| Formula | Symmetry | System | Theory | Remark | Result |
|---|---|---|---|---|---|
| Na₄MoWO₈ | #216 | +1.2% uniaxial strain along [110] | DFT-r2SCAN | - | energy relative to the unstrained cell 0.484 meV/atom; uniaxial stress, positive in tension 1.044 GPa |
| ZnHgS2 | P-4m2 | +1.5% uniaxial strain along [100] | DFT-PBEsol | - | energy relative to the unstrained cell 0.901 meV/atom; uniaxial stress, positive in tension 0.964 GPa |
| Na2TaBiO6 | P4/mmm | +2% uniaxial strain along [100] | DFT-PBE | - | energy relative to the unstrained cell 4.828 meV/atom; uniaxial stress, positive in tension 5.763 GPa |
| chalcopyrite CuGaSe2 | I-42d | +3% biaxial strain in the (001) plane | DFT-PBE | - | energy relative to the unstrained cell 9.073 meV/atom; mean in-plane stress, positive in tension 2.096 GPa |
| In₂TeSe | - | 2D slab, +1% uniaxial strain in its plane, at right angles to a shortest lattice vector | DFT-PBEsol | - | energy relative to the unstrained cell 0.519 meV/atom; uniaxial stress, positive in tension 0.450 N/m |
| Sn₃Si₅ | #215 | -2.4% uniaxial strain along [111] | GFN1-xTB (tight binding) | - | energy relative to the unstrained cell 3.826 meV/atom; uniaxial stress, positive in tension -1.999 GPa |
| LaYAl₂O₆ | #155 | -2.4% uniaxial strain along [0001] | DFT-PBE | - | energy relative to the unstrained cell 6.774 meV/atom; uniaxial stress, positive in tension -8.353 GPa |
| Fe₅Co₄Pd | #123 | -2% biaxial strain in the (001) plane | CHGNet 0.3.0 (machine-learned potential) | - | energy relative to the unstrained cell 1.220 meV/atom; mean in-plane stress, positive in tension -0.978 GPa |
| wurtzite BeO | P63mc | -0.5% biaxial strain in the (0001) plane | Tersoff (force field) | - | energy relative to the unstrained cell 0.640 meV/atom; mean in-plane stress, positive in tension -2.786 GPa |
| LiHg₃ | #194 | +3.6% biaxial strain in the (0001) plane, other dimensions held | DFT-PBEsol | doubtful | energy relative to the unstrained cell 13.24 meV/atom |
| TiTaCo6 | P4/mmm | +1.5% biaxial strain in the (100) plane | MACE-MPA-0 (machine-learned potential) | - | energy relative to the unstrained cell 4.058 meV/atom; mean in-plane stress, positive in tension 3.446 GPa |
| GeSi₁₅ | #38 | -2.4% biaxial strain in the (010) plane | GFN1-xTB (tight binding) | - | energy relative to the unstrained cell 13.85 meV/atom; mean in-plane stress, positive in tension -4.232 GPa |
| W₄MoN₅ | #38 | +1% uniaxial strain along [010] | CHGNet 0.3.0 (machine-learned potential) | - | energy relative to the unstrained cell 0.698 meV/atom; uniaxial stress, positive in tension 2.219 GPa |
| cubic Heusler Ni₂MnGa | - | +3% biaxial strain in the (111) plane | MACE-MPA-0 (machine-learned potential) | - | energy relative to the unstrained cell 22.94 meV/atom; mean in-plane stress, positive in tension 9.358 GPa |
| MgCdSTe | P3m1 | +3% biaxial strain in the (0001) plane | DFT-r2SCAN | - | energy relative to the unstrained cell 11.54 meV/atom; mean in-plane stress, positive in tension 2.116 GPa |
| InGaP2 | Pmn21 | -2.25% biaxial strain in the (001) plane, other dimensions held | DFT-PBE | - | energy relative to the unstrained cell 11.88 meV/atom; mean in-plane stress, positive in tension -3.781 GPa |
| In₃GaTe₂Se₂ | #156 | +2.4% biaxial strain in the (0001) plane, other dimensions held | rev-vdW-DF2 | - | energy relative to the unstrained cell 7.797 meV/atom; mean in-plane stress, positive in tension 1.573 GPa |
| HgTe | #216 | +0.8% uniaxial strain along [001] | Stillinger-Weber (force field) | - | energy relative to the unstrained cell 0.201 meV/atom; uniaxial stress, positive in tension 0.240 GPa |
| face-centered cubic Al | - | -3.6% biaxial strain in the (110) plane | SevenNet-0 (machine-learned potential) | - | energy relative to the unstrained cell 13.93 meV/atom; mean in-plane stress, positive in tension -3.717 GPa |
| NiPt | #3 | +0.8% uniaxial strain along [001] | MEAM (force field) | - | energy relative to the unstrained cell 0.559 meV/atom; uniaxial stress, positive in tension 1.704 GPa |
| Mg₃ZnO₄ | #123 | -2.4% uniaxial strain along [001] | PET-OMat-S (machine-learned potential) | - | energy relative to the unstrained cell 3.749 meV/atom; uniaxial stress, positive in tension -5.327 GPa |
| SnSi₃ | #156 | -0.8% uniaxial strain along [11-20] | PBE0 | doubtful: it includes the strain energy of another functional's geometry | energy relative to the unstrained cell 2.220 meV/atom |
| TaNbV2O10 | P4 | +3.38% shear strain between [100] and [001] | DFT-PBEsol | - | energy relative to the unstrained cell 1.875 meV/atom; shear stress 1.340 GPa |
| RhCo3 | P21/m | -4.5% biaxial strain in the (100) plane | SevenNet-l3i5 (machine-learned potential) | - | energy relative to the unstrained cell 30.03 meV/atom; mean in-plane stress, positive in tension -8.709 GPa |
| NbSbO₅ | #9 | -1.6% biaxial strain in the (001) plane | DFT-PBE | - | energy relative to the unstrained cell 5.200 meV/atom; mean in-plane stress, positive in tension -4.039 GPa |
| LiAlS₂ | #156 | +3% biaxial strain in the (0001) plane, other dimensions held | DFT-PBEsol | - | energy relative to the unstrained cell 12.40 meV/atom; mean in-plane stress, positive in tension 3.363 GPa |
| PtSSe | #12 | -0.8% biaxial strain in the (001) plane | PBE+D3(BJ) | - | energy relative to the unstrained cell 1.550 meV/atom; mean in-plane stress, positive in tension -1.631 GPa |
| TiSi2O6 | C222 | -2.4% uniaxial strain along [010], other dimensions held | DFT-r2SCAN | - | energy relative to the unstrained cell 4.592 meV/atom; uniaxial stress, positive in tension -3.489 GPa |
| cubic perovskite BaSnO₃ | - | -1.5% uniaxial strain along [110] | rigid-ion Morse (force field) | - | energy relative to the unstrained cell 2.377 meV/atom; uniaxial stress, positive in tension -3.642 GPa |
| ZrMoS₄ | #187 | -1.6% biaxial strain in the (0001) plane | PBE+D3(BJ) | - | energy relative to the unstrained cell 7.163 meV/atom; mean in-plane stress, positive in tension -3.822 GPa |
| ZnIn₂S₄ | #186 | -1% uniaxial strain along [1-100] | optB88-vdW | - | energy relative to the unstrained cell 0.472 meV/atom; uniaxial stress, positive in tension -0.648 GPa |
| MgPd₆Au | #123 | +4.5% biaxial strain in the (110) plane, other dimensions held | EAM (force field) | - | energy relative to the unstrained cell 55.22 meV/atom; mean in-plane stress, positive in tension 10.98 GPa |